## tetragonal Ba<sub>2</sub>NiIr<sub>3</sub>Sn<sub>4</sub> (P-4m2)
r2SCAN results
ε″ (interband, 3 eV): 7.0
ε″ (interband, 5 eV): 7.7

## Sc2MnCo5B2 (P4/mbm)
r2SCAN results
largest sphere-integrated spin magnetisation: 3.40 Bohr magnetons
mean spin-splitting energy over the uppermost 1 eV of the occupied bands: 0.014 eV
average spin splitting in the lowest 1 eV of unoccupied states: 0.033 eV
total energy of the lowest non-AM ordering minus that of the lowest AM ordering: 0.9 meV per magnetic atom

## rhombohedral LiTlSn<sub>2</sub>Br<sub>6</sub> (R3)
r²SCAN+rVV10 results
principal EFG component V<sub>zz</sub> at the Li site: 0.00 ×10²¹ V/m²
principal EFG component V<sub>zz</sub> at the Tl site: 1.28 ×10²¹ V/m²
asymmetry parameter η of the Tl EFG tensor: 0.00

## trigonal YMgAl<sub>4</sub> (P-3m1)
r2SCAN results
formation enthalpy: -0.3 eV/atom

## tetragonal La<sub>2</sub>RhCu<sub>3</sub>Sn<sub>4</sub> (P-4m2)
r2SCAN results
ε″ (interband, 3 eV): 11
ε″ (interband, 5 eV): 8.1

## monoclinic Cs<sub>4</sub>AuI<sub>2</sub>Cl (P2/m)
HSE06 results
calculated minimum vertical gap between the valence and conduction bands: 4.00 eV
calculated SOC-corrected band gap: 3.87 eV
calculated smallest direct gap including spin–orbit coupling (SOC): 3.91 eV

## cubic Bi<sub>12</sub>O<sub>16</sub>(PO<sub>4</sub>) (I23)
r2SCAN results
second-order elastic constant C<sub>11</sub>: 107 GPa
second-order elastic constant C<sub>12</sub>: 32.2 GPa
second-order elastic constant C<sub>44</sub>: 25.0 GPa

## orthorhombic Ba<sub>2</sub>Au<sub>3</sub>Ga (Pmm2)
r2SCAN results
mean Bader basin volume V<sub>Bader</sub> of Ba: 26.8 Å³
mean Bader basin volume V<sub>Bader</sub> of Au: 30.7 Å³
mean Bader basin volume V<sub>Bader</sub> of Ga: 23.4 Å³

## trigonal Cs<sub>2</sub>CaCdI<sub>6</sub> (P-3m1)
r²SCAN+rVV10 results
magnitude of the I quadrupole coupling constant: 313 MHz
highest NQR transition frequency for I: 89.0 MHz

## monoclinic Ca<sub>2</sub>As<sub>3</sub> (P2/c)
r2SCAN results
second-order elastic constant C<sub>44</sub>: 23.0 GPa
second-order elastic constant C<sub>55</sub>: 27.2 GPa
second-order elastic constant C<sub>66</sub>: 41.2 GPa
second-order elastic constant C<sub>15</sub>: -1.3 GPa
second-order elastic constant C<sub>25</sub>: -1.6 GPa
second-order elastic constant C<sub>35</sub>: -4.5 GPa

## monoclinic CuPuGeTe<sub>3</sub> (P2<sub>1</sub>/m)
r²SCAN+rVV10 results
formation enthalpy: -0.6 eV/atom

## hexagonal La<sub>3</sub>Mg<sub>3</sub>IrPd<sub>2</sub> (P-62m)
r2SCAN results
plasma frequency: 2.96 eV
Fermi-surface rms average of v<sub>F</sub>: 3.43 ×10⁵ m/s
bulk resistivity × electron mean free path: 20.7 ×10⁻¹⁶ Ω m²
smallest principal plasma frequency: 2.67 eV
ω<sub>p</sub>,max: 3.46 eV
ρ<sub>0λ</sub> along the best axis: 14.8 ×10⁻¹⁶ Ω m²

## monoclinic La<sub>3</sub>Rh<sub>4</sub>Zn<sub>7</sub> (C2/m)
r2SCAN results
mean Bader basin volume V<sub>Bader</sub> of La: 21.2 Å³
mean Bader basin volume V<sub>Bader</sub> of Rh: 21.8 Å³
mean Bader basin volume V<sub>Bader</sub> of Zn: 15.6 Å³

## rhombohedral Y<sub>8</sub>PtTe<sub>4</sub>Se<sub>3</sub> (R-3m)
r²SCAN+rVV10 results
plasma frequency: 2.21 eV
Fermi-surface rms average of v<sub>F</sub>: 3.70 ×10⁵ m/s
bulk resistivity × electron mean free path: 41.1 ×10⁻¹⁶ Ω m²
smallest principal plasma frequency: 2.21 eV
ω<sub>p</sub>,max: 2.22 eV
ρ<sub>0λ</sub> along the best axis: 39.4 ×10⁻¹⁶ Ω m²

## tetragonal SrCaCuO<sub>2</sub>Br<sub>2</sub> (I4mm)
r²SCAN+U+rVV10 results
energy above the ground-state hull: 3 meV per atom
mass per unit volume: 4.83 g/cm³

## orthorhombic LiNiPa<sub>2</sub>S<sub>5</sub> (Cmc2<sub>1</sub>)
r2SCAN results
N_3d(E<sub>F</sub>) of Ni in states/(eV·Ni atom): 0.83
N_6d(E<sub>F</sub>) of Pa in states/(eV·Pa atom): 0.17
N_5f(E<sub>F</sub>) of Pa in states/(eV·Pa atom): 1.17
N_3p(E<sub>F</sub>) of S in states/(eV·S atom): 0.13